Formula, System, Method, Remark, net atomic charge of the reacting Mg in the TS from Bader analysis [e], net atomic charge of the reacting O in the TS from Bader analysis [e], net atomic charge of the reacting C in the TS from Bader analysis [e], net atomic charge of the reacting Cl in the TS from Bader analysis [e]
bare (100) surface of MgO, "etch step CH3Cl(g) → CH3 (on 1 O) + Cl (on 1 Mg) (CH3Cl breaking its C-Cl bond), A_cell = 1.41 nm²", r²SCAN+rVV10, charges from the smooth valence density, 1.68, -1.66, 0.00, -0.71